crystal	symmetry	theory	result
Mn4B3	Pnma, #62	r²SCAN	calculated electronic band gap 0.00 eV
Fe2Pt	Fd-3m, #227	r²SCAN	iron 3d occupation number per atom 6.7; occupied Fe 3d band centre relative to EF -2.74 eV; platinum 5d occupation number per atom 9.0; occupied Pt 5d band centre relative to EF -3.53 eV
FePt9Zn2	P4/mmm, #123	r²SCAN	g(EF) 0.78 per eV per atom
ZrTi3Mn2	P4/mmm	r²SCAN	imaginary part of the dielectric constant due to interband transitions at 0.5 eV 91; imaginary part of the dielectric constant due to interband transitions at 0.75 eV 51; imaginary part of the dielectric constant due to interband transitions at 1 eV 40; imaginary part of the dielectric constant due to interband transitions at 1.25 eV 32; imaginary part of the dielectric constant due to interband transitions at 1.5 eV 30; imaginary part of the dielectric constant due to interband transitions at 2 eV 23
La4Ni3Cu	Pmm2, #25	r²SCAN	bulk elastic modulus 53 GPa
Mg2Ga8Al	P4/mmm, #123	r²SCAN	Ga 4s contribution to N(EF) in states per eV per Ga atom 0.12; Ga 4p contribution to N(EF) in states per eV per Ga atom 0.28; Al 3p contribution to N(EF) in states per eV per Al atom 0.19
LaAlO3	P-1	r²SCAN	conduction-band effective mass at 14° from [1−11] 0.83 m_e; conduction-band effective mass at 13° from [011] 1.0 m_e; conduction-band effective mass at 12° from [110] 1.2 m_e
SrPd4Ge	C2/m, #12	r²SCAN	imaginary part of the dielectric constant due to interband transitions at 0.5 eV 59; imaginary part of the dielectric constant due to interband transitions at 0.75 eV 41; imaginary part of the dielectric constant due to interband transitions at 1 eV 37; imaginary part of the dielectric constant due to interband transitions at 1.25 eV 28; imaginary part of the dielectric constant due to interband transitions at 1.5 eV 20; imaginary part of the dielectric constant due to interband transitions at 2 eV 14
BaEuCu2Sb2	P-3m1, #164	r²SCAN+rVV10	g(EF) 0.18 per eV per atom
La3PS6	Cmc21, #36	HSE06	calculated electronic band gap 2.67 eV
Sm2O2(CN2)	P-3m1	r²SCAN	effective hole mass parallel to the ab plane 3.2 m_e; hole effective mass along [001] 2.7 m_e
Ag4AuSe2	Cc, #9	r²SCAN	mean Bader atomic volume of silver 18.2 Å3; mean Bader atomic volume of gold 20.9 Å3; mean Bader atomic volume of selenium 24.1 Å3